Ga + Hg system (two neutral atoms in free space), lowest electronic state found, relative to the separate atoms by scalar-relativistic ωB97M-V (remark: not checked against measurements) => energy relative to the separated atoms at R = 0.35 Å 8594.5 eV, energy relative to the separated atoms at R = 0.4 Å 5894.9 eV, energy relative to the separated atoms at R = 0.45 Å 4168.5 eV, energy relative to the separated atoms at R = 0.5 Å 2990.0 eV, energy relative to the separated atoms at R = 0.6 Å 1572.2 eV, energy relative to the separated atoms at R = 0.7 Å 881.0 eV
Sc9Ni5Ge8 (Immm), r2SCAN structure, axes a < b < c by LAK + Boltzmann transport with a constant mean free path (remark: the same calculation in r2SCAN missed its lab check; may not be converged; so anisotropic that a polycrystal's value can lie far from the mean) => apparent carrier conc. n_Hall at 295 K (from magnitude of avg. R_H) 2.11 ×10²² cm⁻³, μ_Hall/ℓ (T = 295 K, MFP ℓ in nm) 1.12 cm2/V·s